Crystal & Symmetry & Case & Theory & Remark & Work function [eV] \\
\hline
In5S7 & C2/m & (110) surface, 10.8 Å film & rev-vdW-DF2 & - & 5.5 \\
Ni$_2$Ti & P6$_3$/mmc, No. 194 & (10$\bar{1}$0) facet, 12.2 Å slab & r²SCAN+rVV10 & - & 4.3 \\
AlGa$_2$MgCa & I$\bar{4}$m2, No. 119 & (100) facet, 6.4 Å slab & PBEsol & - & 3.9 \\
WCrN$_2$ & R3m, No. 160 & (11$\bar{2}$0) facet, 8.5 Å slab & vdW-DF-cx & not the ground state & 4.3 \\